DFT results

a gallium dangling bond back-bonded to three nitrogen atoms near the interface of SiO$_2$ on polar GaN faces (0.7 Å into the GaN from interface 1, the Ga face, (0001), of GaN against SiO2, total charge 0, reaction: among the atoms of Ga-Cl + H2O, a step that breaks Ga-O, Ga-O and Ga-Cl and forms Ga-Cl, Ga-O and Ga-O) was studied in HISS + transition-state theory with a kT/h prefactor (remark: one path at one site in one model; a more direct path may be much lower; not checked against measurements), where its lg k$_f$ at 125 °C, k$_f$ in s⁻¹ equals -4.4, its lg k$_f$ at 400 °C, k$_f$ in s⁻¹ equals 2.9, its lg k$_r$ at 125 °C, k$_r$ in s⁻¹ equals -9.7 and its lg k$_r$ at 400 °C, k$_r$ in s⁻¹ equals -0.3.
Within RPBE + transition-state theory with a kT/h prefactor, a Si dangling bond with two Ge back bonds and one O back bond near the interface between a HfO$_2$/SiO$_2$ stack and Si$_{0.75}$Ge$_{0.25}$(001) strained to the Si lattice constant (0.4 Å into the Si0.75Ge0.25 from interface 4, the lower (001) face of Si0.75Ge0.25 against SiO2, total charge 0, reaction: Si-F → bare Si + F in a nearby bond) (remark: one path at one site in one model; the bonds that change differ from those named; not checked against measurements) is found to have a lg k$_f$ at 125 °C, k$_f$ in s⁻¹ of -16.8, a lg k$_f$ at 400 °C, k$_f$ in s⁻¹ of -4.4, a lg k$_r$ at 125 °C, k$_r$ in s⁻¹ of 8.0 and a lg k$_r$ at 400 °C, k$_r$ in s⁻¹ of 10.2.